Computed values

(11-20)-oriented FrZnAs surface (P-6m2), 10.6 Å thick layer by r2SCAN => E_vac − E_VBM 3.3 eV
MgCd4Se2Te3 (Cm), (010) surface, 6.7 Å film by PBEsol+D3(BJ) => E_vac − E_VBM 5.4 eV